Nb incorporated on the Mo sublattice in Al2MoO6 [P42/mnm, no. 136] (defect formation energy minimized over growth conditions) was studied in r²SCAN with HSE06 band edges, where its formation energy with Fermi level at valence band top (charge 0) equals 1.51 eV and its formation energy with Fermi level at valence band top (charge -1) equals 1.92 eV.
ZnTiO3 [Cmc21, no. 36] was studied in DFT-r2SCAN, where its hole polaron mass equals 5.7 m_e.
Ba2ZnV2O8 [P21/c, no. 14] (r2SCAN-optimized structure) was studied in G0W0@r²SCAN, where its calculated band gap equals 5.72 eV.
A substitutional As dopant in type-II clathrate Ge (Wyckoff position 8a at (0.12, 0.12, 0.12), chemical potentials most favourable to the defect) was studied in r²SCAN with HSE06 band edges (remark: further charges may be stable), where its formation energy with Fermi level in mid gap equals -0.18 eV.